First-principles data

[LAK with a full core hole on r2SCAN geometries] low-density amorphous structure of InGaZnO4 at 5.53 grams per cubic centimetre, O atom (neighbours Ga at 1.83 Å (which has 4 O), Zn at 1.91 Å (4 O), Zn at 1.97 Å (4 O); 2.53 Å from the defect) at an O vacancy (charge 0; the missing O was bonded to 2 In and 2 Zn; nearest metals In at 1.6 Å, In at 1.9 Å, Zn at 2.4 Å, Zn at 3.1 Å and Ga at 3.6 Å) (remark: such values missed their lab check; a learned potential made the glass): shift in the O K-edge absorption threshold with respect to the same atom without the defect = -0.44 eV, shift in the center of gravity of the O K-edge absorption relative to the same atom without the defect = -0.25 eV